Simulation summary

With DFT-LDA, we obtain for KAg3ZrSe2S2 (space group Cmm2) a mixing energy relative to KAg3ZrSe4 and KAg3ZrS4 in the P-43m structure of -14.14 meV/atom and a m_h* (harmonic average over directions) of 0.750 m_e.